1. monoclinic Hf2Ti4PtSb in Pm: r2SCAN theoretical density 9.998 g/cm3, avg. NN distance r_NN 2.616 Å, unit cell dimension a 5.234 Å, b 5.213 Å, cell parameter along the c axis 5.267 Å, angle between the a and c axes of the conventional cell 90.10 °